Calculated properties

ZnWN2 (R3m, rhombohedral) / hybrid HSE06, Reuss's bound at 300 K / B_Reuss at room temperature from HSE06: 272.2 GPa